First-principles data

A Rh atom occupying a Hf lattice site (RhHf) in m-HfO<sub>2</sub> (charge -2, spin 1/2, about C1 symmetry, nucleus: O with 2 Hf at 1.98 Å and 1 Rh at 2.20 Å, 2.2 Å from the atom with the most spin) was studied in r²SCAN on HSE06 geometries, where its ¹⁷O nuclear quadrupole coupling e²Qq/h equals -1.35 MHz and its spin-up minus spin-down electron count in the atom's Voronoi cell equals 0.099 electrons.

A Cu atom occupying a Si lattice site (CuSi) in 3C-SiC (3C polytype, charge -2, spin 1/2, about C1 symmetry, nucleus: C with 3 Si at 1.80 to 1.83 Å and 1 Cu at 2.03 Å, 2.03 Å from the atom with the most spin) was studied in DD-PBE0 on HSE06 geometries, where its A<sub>iso</sub>(¹³C) equals 17.0 MHz, its dipolar ¹³C hyperfine coupling constant T (A∥ = a<sub>iso</sub> + 2T) equals 8.85 MHz and its spin-up minus spin-down electron count in the atom's Voronoi cell equals 0.088 electrons.

Within binary-encounter-Bethe (BEB) theory on G0W0 levels//ωB97X-D3(BJ), gaseous C2H5F (name: fluoroethane) (remark: not checked against measurements) is found to have a total electron-impact ionization cross section Q<sub>ion</sub>(15 eV) of 0.278 Å², a total electron-impact ionization cross section Q<sub>ion</sub>(20 eV) of 1.50 Å², a total electron-impact ionization cross section Q<sub>ion</sub>(30 eV) of 3.73 Å², a total electron-impact ionization cross section Q<sub>ion</sub>(50 eV) of 5.88 Å², a total electron-impact ionization cross section Q<sub>ion</sub>(70 eV) of 6.56 Å² and a total electron-impact ionization cross section Q<sub>ion</sub>(100 eV) of 6.66 Å².

A surface C atom (bonded to 3 H, and to O of the adsorbate; 0.7 Å above the adsorbate-free surface's top heavy atom) beside reacted H2O (split into CH4O (with CH3 from the slab, with no bond to the surface) and H (on O)) on (101) facet of SiO<sub>2</sub> in the α-cristobalite phase capped with 4.9 OCH<sub>3</sub> per nm² (coverage 0.61 × 10¹⁴ cm⁻²) was studied in PBEsol ΔSCF on r²SCAN+rVV10 geometries (remark: its lab check passed, but had no case like this; other products may be lower), where its C 1s core ionization energy (relative to the vacuum level of the surface with no adsorbate, calibrated using one experimental peak) equals 291.19 eV.

the gas-phase ligand exchange WH(O)Cl3 + AlH3 → WH2(O)Cl2 + AlH2Cl was studied in transition-state theory with Eckart tunneling on ωB97M-V//ωB97X-D3(BJ) (ωB97X-V for some structures) (remark: not checked against measurements; overstated, as the saddle lies below the reactants), where its high-pressure-limit log₁₀(reaction efficiency per collision) at 100 °C equals -2.2, its high-pressure-limit log₁₀(reaction efficiency per collision) at 200 °C equals -2.5, its high-pressure-limit log₁₀(reaction efficiency per collision) at 300 °C equals -2.7 and its high-pressure-limit log₁₀(reaction efficiency per collision) at 400 °C equals -2.8.

A recoiling B atom in BN in F-43m (bonded to 4 N, 184-atom cell at 0 K, kicked about 3° off [110], 38° from pointing at a bonded neighbour, on a line that passes 0.1 Å from the B atom 2.5 Å ahead) was studied in r²SCAN molecular dynamics, where its maximum kinetic energy of any atom other than the PKA at a recoil energy of 11.9 eV equals 1.6 eV, its maximum kinetic energy of any atom other than the PKA at a recoil energy of 14.3 eV equals 1.8 eV, its maximum kinetic energy of any atom other than the PKA at a recoil energy of 17.2 eV equals 1.8 eV, its maximum kinetic energy of any atom other than the PKA at a recoil energy of 20.6 eV equals 3.6 eV, its maximum kinetic energy of any atom other than the PKA at a recoil energy of 24.8 eV equals 2.6 eV and its maximum kinetic energy of any atom other than the PKA at a recoil energy of 27.1 eV equals 2.9 eV.

A N–N defect pair (NO–NO) in rutile GeO<sub>2</sub> in No. 136 (charge +1, spin 1/2, about C1 symmetry, nucleus: O with 3 Ge at 1.85 to 1.93 Å, 2.43 Å from the atom with the most spin) was studied in r²SCAN on HSE06 geometries (remark: this charge is never the stable one), where its ¹⁷O nuclear quadrupole coupling e²Qq/h equals 7.40 MHz and its spin-up minus spin-down electron count in the atom's Voronoi cell equals 0.026 electrons.

The band of the symmetric Ti-Cl stretch of Cl bonded to Rh and Ti (one mode per cell) at the reacting site before the step TiCl3* → TiCl2* + Cl* (earlier: TiCl4 dissociates at its bond to Cl) on pristine Rh(111) slab (1.0 nm² per periodic cell) was studied in GGA-PBEsol (remark: not checked against measurements), where its IR band intensity per simulation cell (electric field along the surface normal) equals 12 km/mol.